{"formula": "nitrogen substituting for oxygen in amorphous indium gallium zinc oxide (In:Ga:Zn = 1:1:4)", "case": "oxygen position formerly bound to four zinc atoms at 1.94, 1.99, 2.01 and 2.02 Å, Fermi level at the bottom of the conduction band, relative to half a molecule each of N2 and O2", "xc": "r2SCAN meta-GGA", "remark": "a learned potential made the glass; not checked against measurements, and a related check on crystals missed; one site in one model; may include the glass's own relaxation; includes a lasting rearrangement of the glass", "defect formation energy, q = +1 [eV]": 5.16}
{"formula": "interstitial Cl in amorphous In-Ga-Zn oxide (In:Ga:Zn = 10:1:1)", "case": "at a site where it rests at charge -1 as a chloride ion, with Cl bonded to In at 2.59 Å, In at 2.82 Å, In at 2.86 Å, In at 2.91 Å, Fermi level at the conduction band minimum, against ½Cl2", "xc": "HSE06 hybrid DFT", "remark": "a learned potential made the glass; not checked against measurements; one site in one model", "defect formation energy, q = -1 [eV]": 0.38}
{"formula": "adsorbed OSiO on Al-terminated θ-CuAl2(001)", "xc": "r²SCAN+rVV10//rev-vdW-DF2", "remark": "the same calculation in rev-vdW-DF2 missed its lab check; the surface itself rearranges", "E_f [H2O(g)/SiH4(g)/H2(g) reference] [eV]": -3.16}
{"formula": "H* on Mo(110) with 3.6 pre-adsorbed Br* per nm²", "case": "in-plane cell area 1.12 nm²", "xc": "optB88-vdW//rev-vdW-DF2", "remark": "the same calculation in rev-vdW-DF2 missed its lab check on clean surfaces", "formation energy w.r.t. H2 gas [eV]": -0.64, "adsorption energy relative to that on the clean surface (positive = destabilized) [eV]": 0.03}
{"formula": "Rh(cod)Cp adsorbed on Rh(111) precovered with 5.1 O per nm²", "case": "1.57 nm² cell, cod: 1,5-cyclooctadiene", "xc": "r²SCAN+rVV10//rev-vdW-DF2", "remark": "the same calculation in rev-vdW-DF2 missed its lab check on clean surfaces; the slab's lower magnetic state isn't used", "formation energy (against Rh(cod)Cp(g)) [eV]": -1.88, "adsorption energy relative to that on the clean surface (positive = destabilized) [eV]": 0.05}
{"formula": "SiH2OCH(CH3)2 on the Si-terminated C49-TiSi2(021) surface (a < c < b)", "xc": "rev-vdW-DF2", "remark": "this method missed its lab check", "formation energy ΔEf with respect to gaseous CH4, H2O, SiH4 and H2 [eV]": 0.28}
{"formula": "BN(C(CH3)(NCH(CH3)2))(CH(CH3)2) adsorbed on Co(0001)", "xc": "RPBE//rev-vdW-DF2", "remark": "the same calculation in rev-vdW-DF2 missed its lab check", "formation energy ΔEf with respect to gaseous BH3, NH3, CH4 and H2 [eV]": 7.29}
{"formula": "adsorbed CHC on Si-terminated tetragonal WSi2(112)", "xc": "r²SCAN+rVV10//rev-vdW-DF2", "remark": "the same calculation in rev-vdW-DF2 missed its lab check", "E_form using CH4 gas and H2 gas as references [eV]": 2.64}